Simulation summary

Crystal & Space group & System & Method & Remark & Zinc-67 nuclear quadrupole coupling constant (NQCC) [MHz] & Spin density integrated over the atom's Voronoi cell [electrons] \\
\hline
wurtzite ZnO & P63mc & N on O's site next to N on O's site, charge -1, spin 1/2, about Cs symmetry, nucleus: Zn with 1 N at 1.93 Å and 3 O at 2.00 to 2.01 Å, 1.93 Å from the atom with the most spin, mean of 2 alike & DD-PBE0 on HSE06 geometries & - & -20.6 & 0.003 \\
monoclinic InGaZnO$_{4}$ (IGZO) & P2/m & vacancy on the Ga sublattice (V$_\text{Ga}$), Ga and Zn ordered in rows, charge 0, spin 1/2, about C1 symmetry, nucleus: Zn with 5 O at 1.95 to 2.24 Å, 2.94 Å from the atom with the most spin & PBEsol on HSE06 geometries & the state is in doubt & 18.1 & 0.005 \\